DFT results

[diffusion Monte Carlo on cohesion (with LDA's fixed nodes, against r2SCAN)] Sc2O3 (R-3c): DMC correction to the cohesive energy = -0.09 eV per atom
[HSE06] Ta3WMoB5O20 (I41md): enthalpy of formation = -2.52 eV per atom
[r2SCAN+U] rhombohedral MgFe₂Al₂GeV₂O₁₂ (#146): net magnetic moment μ = 0.30 μB per atom
[r2SCAN+rVV10] CoScVS4 (Cm): maximum atomic magnetic moment μ_max = 2.17 μ_B, saturation magnetization = 0.00 T, E(lowest non-FM order) − E(FM) = -43 meV per magnetic atom